We ran rev-vdW-DF2 on Ir(C2H4)2(acac) adsorbed on Ir(111) precovered with 7.4 O per nm² (1.61 nm² cell, acac: acetylacetonate) and found that its nearest-neighbour distance from adsorbate Ir to surface Ir is 2.78 Å, its shortest C-Ir distance (adsorbate C, surface Ir) is 2.19 Å, its shortest O-Ir distance (adsorbate O, surface Ir) is 2.06 Å, its r<sub>max</sub>(Ir–C), adsorbate-internal bonds is 2.19 Å, its d<sub>max</sub>(C-C) within the adsorbate is 1.52 Å and its intramolecular Ir–O bond length of the adsorbed species is 2.16 Å.